CuAu-ordered Ga0.5Al0.5N
functional: DFT-PBE
hole conductivity effective mass (directional harmonic mean): 0.516 m_0

zinc-blende ZnSe, pressurized to 1 GPa
functional: mBJ
hole conductivity effective mass (directional harmonic mean): 0.396 m_0
expt.: ZnSe (zincblende, F-43m) at ambient pressure: hole mass = 0.6 m_e

trigonal YGaN2 in P3m1, trigonal, -2.25% biaxial strain parallel to (11-20)
functional: mBJ
remark: doubtful
hole conductivity effective mass (directional harmonic mean): 2.463 m_0

InAlN2 in R3m, +3% biaxial strain in the (0001) plane
functional: r2SCAN+rVV10
hole conductivity effective mass (directional harmonic mean): 0.380 m_0

CdZnO2 in P-4m2
functional: DFT-r2SCAN
hole conductivity effective mass (directional harmonic mean): 0.226 m_0

rhombohedral ordered Sc0.5Al0.5N in R-3m, rhombohedral, +1.6% biaxial strain parallel to (0001)
functional: WC
hole conductivity effective mass (directional harmonic mean): 0.483 m_0

tetragonal TiSiO4 in I-4, tetragonal, same cell size and shape as GeSiO4
functional: LDA+U
remark: doubtful
hole conductivity effective mass (directional harmonic mean): 4.499 m_0

zinc-blende AlAs, +0.5% uniaxial deformation along [001]
functional: DFT-r2SCAN
hole conductivity effective mass (directional harmonic mean): 0.267 m_0
E(ε) − E(0): 0.141 meV/atom
uniaxial stress (tension positive): 0.413 GPa

zinc-blende Si0.5Ge0.5, -0.5% biaxial strain parallel to (001)
functional: DFT-PBEsol
hole conductivity effective mass (directional harmonic mean): 0.149 m_0
VRH shear modulus G: 57.67 GPa
VRH-averaged elastic modulus E: 140.6 GPa
E(ε) − E(0): 0.518 meV/atom
average of the two in-plane principal stresses (tension taken as positive): -0.736 GPa

TlCl in Fm-3m
functional: DFT-PBEsol
hole conductivity effective mass (directional harmonic mean): 0.397 m_0
expt.: TlCl (CsCl structure, Pm-3m): hole mass = 0.98 m_e (along perpendicular, polaron mass, X point)

hexagonal CdS
functional: DFT (LDA)
hole conductivity effective mass (directional harmonic mean): 0.294 m_0
expt.: hole mass = 0.8 m_e (300 K)

YScGaN3 in P3m1, -0.75% biaxial strain in the (0001) plane
functional: DFT-PBEsol
hole conductivity effective mass (directional harmonic mean): 0.600 m_0
VRH shear modulus G: 88.44 GPa
VRH-averaged elastic modulus E: 232.0 GPa
C11: 365.5 GPa
C12: 148.8 GPa

trigonal ScAl2N3 in P3m1, trigonal
functional: DFT-PBEsol
hole conductivity effective mass (directional harmonic mean): 1.758 m_0
VRH shear modulus G: 60.66 GPa
VRH-averaged elastic modulus E: 163.3 GPa
C11: 307.8 GPa
C12: 116.0 GPa

rhombohedral AlH3 in R-3c, rhombohedral, pressurized to 20 GPa
functional: DFT-PBEsol
hole conductivity effective mass (directional harmonic mean): 0.589 m_0
VRH shear modulus G: 79.81 GPa
VRH-averaged elastic modulus E: 195.4 GPa
C11: 221.7 GPa
C12: 52.91 GPa

wurtzite ZnO in P6_3mc, hexagonal, +1.6% biaxial strain parallel to (0001)
functional: PBEsol+U
hole conductivity effective mass (directional harmonic mean): 0.485 m_0
expt.: unstrained ZnO (wurtzite, P63mc): hole mass = 0.59 m_e

monoclinic Na2LiCo3O6 in C2/m, monoclinic
functional: DFT-PBEsol
remark: doubtful
hole conductivity effective mass (directional harmonic mean): 4.290 m_0

wurtzite AlP in P63mc
functional: DFT-PBEsol
hole conductivity effective mass (directional harmonic mean): 0.434 m_0
VRH shear modulus G: 44.31 GPa
VRH-averaged elastic modulus E: 113.6 GPa
C11: 152.3 GPa
C12: 60.98 GPa

tetragonal CaAl2S4 in I-4, tetragonal
functional: DFT-r2SCAN
remark: doubtful
hole conductivity effective mass (directional harmonic mean): 1.110 m_0

calcite-type ScBO3 in R-3c, at 1.5 GPa
functional: DFT-PBEsol
hole conductivity effective mass (directional harmonic mean): 1.610 m_0

rock-salt SrTe in Fm-3m, cubic, pressurized to 2 GPa
functional: DFT-PBE
hole conductivity effective mass (directional harmonic mean): 0.345 m_0

wurtzite ZnTe in P63mc
functional: GLLB-SC
hole conductivity effective mass (directional harmonic mean): 0.273 m_0
expt.: ZnTe (phase not stated): hole mass = 0.6 m_e (directional geometric average mass)

c-BN, +2% biaxial strain in (001), no Poisson relaxation
functional: DFT (LDA)
hole conductivity effective mass (directional harmonic mean): 0.520 m_0

rhombohedral ZnSiN2 in R-3m, rhombohedral, +1.6% biaxial strain in (0001), no Poisson relaxation
functional: DFT-PBEsol
hole conductivity effective mass (directional harmonic mean): 0.674 m_0
E(ε) − E(0): 8.018 meV/atom
average of the two in-plane principal stresses (tension taken as positive): 10.04 GPa

tetragonal ordered In0.5Al0.5P in P-4m2, tetragonal
functional: DFT-PBE
hole conductivity effective mass (directional harmonic mean): 0.259 m_0